## silanol-terminated SiO$_{2}$ (α-cristobalite, (101) face) with 4.9 single ≡Si–OH sites per nm², C atom (in C6H17HfN2O; bonded to 2 H, N and C; one of 2 alike) of the adsorbed product of the step O-Hf(NEtMe)3* + H2O → O-Hf(NEtMe)2(OH)* + HNEtMe (earlier: Hf(NEtMe)4 binds at O-H and loses NEtMe as HNEtMe), 0.61 nm⁻² coverage
r²SCAN ΔSCF on r²SCAN+rVV10 geometries results
remark: its lab check passed, but had no case like this; the product may have lower forms
core-level C 1s binding energy (from the vacuum level of the adsorbate-free surface, calibrated to one measured line): 290.58 eV